Simulation summary

With r²SCAN+rVV10, we obtain for an O atom (bonded to Mo, and to Ti of the surface) of intact adsorbed MoOCl4 on clean TiN(100) slab (adsorbate coverage of 0.86 per nm²) (remark: partly dissociated, with a bond stretched by over 18%; may be in another magnetic state) a length of the O–Mo bond of 2.00 Å, an oxygen–titanium bond distance to the surface of 1.75 Å and a vertical distance above the highest heavy atom of the adsorbate-free surface of 2.0 Å.